Simulation summary

| crystal | functional | remark | work of separation [J/m²] |
|---|---|---|---|
| film of orthorhombic zirconium disilicide (001) on cubic magnesium silicide (111) | r2SCAN+rVV10 | this method failed a lab check: work of separation | 1.17 |